First-principles data

[DFT (r2SCAN)] Sn3PS4F3 in R3: hole effective mass in the ab plane = 2.2 m_e, hole mass parallel to the c-axis = 1.1 m_e